Calculated properties

Q: What does DFT (r2SCAN) give for MgMnIn₄Se₅S₃ [#1] (remark: doubtful: it includes the strain energy of another functional's geometry)?
A: The energy of mixing from MgMnIn4S8 and MgMnIn4Se8 in the R3m structure is 12.70 meV/atom.